crystal, symmetry, theory, result
monoclinic GaNb₄ScSi₃, "Pc, #7", PBEsol, "mean linear thermal expansion at 300 K in the full quasi-harmonic approximation by PBEsol 7.2 10⁻⁶/K; share of the other modes' expansion at 300 K that stiffening modes cancel, by PBEsol 0.0 %"
tetragonal TcMoZr₈, "P4/m, #83", "PBEsol, fully quasi-harmonic", mean linear thermal expansion at 300 K in the full quasi-harmonic approximation by PBEsol 7.2 10⁻⁶/K